Computed values

N₂₁Ti₁₆ [C2/m, monoclinic]; r²SCAN; computed band-gap energy 0.00 eV
MgN₄Na₄W [I222, orthorhombic]; HSE06; computed band-gap energy 2.90 eV
Hf₇O₁₆Zr [I-4m2, tetragonal]; HSE06; computed band-gap energy 6.23 eV
CdLaNaO₆Te [Pc, monoclinic]; HSEsol; computed band-gap energy 4.23 eV
Ba₂O₇Sr₂ [P4/mmm, tetragonal]; HSE06; computed band-gap energy 3.40 eV
La₂OSc₂Sn₂ [I4/mmm, tetragonal]; r²SCAN; computed band-gap energy 0.00 eV
HfO₂ (hafnium(IV) oxide) [Pbcn, orthorhombic]; HSE06; computed band-gap energy 6.40 eV [experimental value: HfO2 (phase not stated): band gap = 6.0 eV]
Al₂C₂Sr [P6₃/mmc, hexagonal]; HSE06; computed band-gap energy 1.56 eV